Calculated properties

Compound; Space group; System; Functional; Remark; Formation energy [eV per atom]
GeRu₂SiZr; Pmmn, #59; 2 + 2 superlattice; PBEsol; -; -0.64
Cu₂HgS₄Sb; I-42m, #121; -; r²SCAN; -; -0.22
Ba4Sr6PdPt; Pmmm; 1 + 1 superlattice; r²SCAN; -; -0.29
AsCdPSi; P-4, #81; 2 + 2 superlattice; HSE06; -; -0.23
Ag₂Cd₂LaP₄Sc; P3m1, #156; 2 + 2 superlattice; r²SCAN; -; -0.71
YCu2Ni2In; Imm2; 1 + 1 superlattice; r²SCAN; -; -0.33
BaTaO3; Pm-3m; -; LDA; doubtful: it includes the strain energy of another functional's geometry; -3.27
W2SiGe3; Amm2; -; r2SCAN-L; -; 0.11
InS₃Sc₃Se₃; R3, #146; 1 + 1 superlattice; LDA; doubtful: it includes the strain energy of another functional's geometry; -1.51
La₄S₃Se₃; Pm, #6; 1 + 1 superlattice; r²SCAN; -; -2.37
Ce₂NiZn₃; Pmm2, #25; -; r²SCAN; doubtful: it includes the strain energy of another functional's geometry; -0.30
GeHfNi; P-6m2, #187; -; LAK; doubtful: it includes the strain energy of another functional's geometry; -0.57
Ti4GaCuZn6; P2/m; 1 + 1 superlattice; HSE06; -; -0.26
Hf₂NTi; Cmmm, #65; -; r2SCAN+SOC; doubtful: it includes the strain energy of another functional's geometry; -0.90
RuSc₂; P4/mmm, #123; -; vdW-DF-cx; doubtful: it includes the strain energy of another functional's geometry; -0.41
LaRh2Si2N; I4/mmm; -; PBEsol; -; -1.22